Simulation summary

r2SCAN+rVV10 run on CaGeO3 perovskite (Pnma) finished: net moment = 0.0 μB/atom
AMSET without the carriers' screening of phonons (r2SCAN's bands fitted to HSE06's, with spin-orbit coupling) run on BeAs2 (I4122) finished: mobility of electrons at 600 K by AMSET = 141 cm²/(V s), peak power factor with electrons at 600 K by AMSET = 159.0 μW/(cm K²), Seebeck coefficient with 10¹⁹ electrons per cm³ at 600 K by AMSET = -486 μV/K, peak figure of merit with electrons at 600 K for an assumed lattice = 3.08, mobility of electrons at 600 K by AMSET along the second-best axis = 163 cm²/(V s), rate at which polar phonons scatter electrons in the pure crystal at 600 K = 26.8 per ps
a photodiode's simulation (drift-diffusion, with HSE06's gap and AMSET on r2SCAN's bands) run on 2H delafossite AlAgO₂ finished: photodiode bandwidth = 3.88 GHz, bandwidth-efficiency product = 3.88 GHz, saturation current density = 193.2 A/cm², quantum efficiency at 193 nm = 100 %
r2SCAN, of the electrons alone, at long wavelengths run on enargite-type Cu₃PS₄ finished: birefringence = 0.079, refractive index = 2.938
r2SCAN+rVV10 run on Sn₂HgMgP₄ (No. 82) finished: density = 4.88 g/cm³, energy above competing phases = 43 meV/atom, cohesive energy = 3.16 eV/atom
r2SCAN run on Cd₃Se₂S (133̄) (No. 9) finished: surface energy = 0.4 J/m2
r2SCAN+rVV10 run on Cd₂HgTe₃ (No. 9) finished: density = 6.46 g/cm³, energy above competing phases = 4 meV/atom, cohesive energy = 2.21 eV/atom
r2SCAN+U run on In3CrO6 (Ia-3), gap: own, wavelength: 589, thickness: 500 finished: calculated height of the onset of absorption above the band gap = 1.00 eV, calculated Kane energy of the transition across the least direct gap = 0.00 eV, refractive index at 589 nm = 2.23, birefringence at 589 nm = 0.000
HSE06 run on olivine-type Mg₂SiSe₄, temperature: 300 finished: lattice thermal conductivity in its best direction at 300 K by the Boltzmann equation in HSE06 = 3.75 W/(m K), mean lattice thermal conductivity with one isotope of each element at 300 K by the Boltzmann equation in HSE06 = 2.71 W/(m K), share of the heat-carrying phonons' scattering that is by four-phonon collisions at 300 K by the Boltzmann equation in HSE06 = 6.1 %, free path beyond which half of the heat is carried at 300 K by the Boltzmann equation in HSE06 = 30.9 nm, lattice thermal conductivity along a at 300 K by the Boltzmann equation in HSE06 = 1.83 W/(m K), lattice thermal conductivity along b at 300 K by the Boltzmann equation in HSE06 = 2.36 W/(m K)
r2SCAN's bands fitted to HSE06's (with spin-orbit coupling) run on B1 CdS finished: band gap of the bands used, in HSE06 with spin-orbit coupling = 1.23 eV
r2SCAN run on ZnLa₃O (No. 74) finished: phonon-limited resistivity at 300 K along the best direction in r2SCAN, with any correction for spin-orbit coupling = 91.68 μΩ cm
r2SCAN run on Mn3Fe3(PO4)4 (P-1), (021) surface finished: surface energy = 0.6 J/m2
r2SCAN+rVV10, harmonic run on scheelite-type CaSeO₄ finished: lowest phonon among the waves that double the cell (negative if imaginary) by r2SCAN = 86 cm⁻¹, highest phonon at Γ without the LO shift by r2SCAN = 869 cm⁻¹, lowest optical phonon at Γ (negative if imaginary) by r2SCAN = 152 cm⁻¹, mean phonon frequency by r2SCAN = 402 cm⁻¹, zero-point energy by r2SCAN = 74.7 meV per atom, ratio of the lowest phonon gap's upper edge to its lower (1 if there is no gap) by r2SCAN = 1.1
r2SCAN run on CuPdHf₄ (No. 65) finished: ratio of the second-greatest to the greatest of the three principal plasma energies = 0.97, share of sunlight that a flat surface absorbs = 42 %, transmittance of daylight through a film 10 nm thick = 19 %, plasmonic quality −ε1/ε2 at 633 nm = 0.00, reflectance at 633 nm = 57 %, contrast of the reflectance between polarisations at 633 nm = 3 points
PBEsol+DMFT at 600 K with no U on the anions, paramagnetic, at long wavelengths run on ZnCoTe3O8 (C2) finished: long-wave refractive index by DMFT = 2.204
G0W0 with spin-orbit coupling run on InScSe₂ (No. 166) finished: calculated band gap = 0.9 eV